Calculated properties

compound & space group & case & method & ionisation potential from a semi-local functional [eV] & semi-local DFT electron affinity (EA) [eV] \\
\hline
AuIn$_3$O$_6$ & No. 2 & (110) surface plane & DFT-r2SCAN & 6.54 & 4.88 \\